Simulation summary

Crystal; System; Method; min. Mo-Mo bond distance [Å]; Upper end of the Mo–Mo bond-length range [Å]; Mo(surface)-C(adsorbate) bond distance [Å]
adsorbate-free Mo (110) facet; "surface Mo atom (bonded to 10 Mo, and to C of the adsorbate; level with the adsorbate-free surface's top heavy atom) beside intact adsorbed imidazole, θ = 0.89 nm⁻²"; r2SCAN+rVV10; 2.68; 3.33; 2.22